Cs2SrSnGeTe4 [Cm] / ωB97X / computed smallest direct gap: 5.157 eV